Simulation summary

zinc-blende SiC, Ge_Si, in the growth limit that most favours this defect | r2SCAN with HSE06 band edges | defect formation energy at the valence band maximum (q = 0) 0.85 eV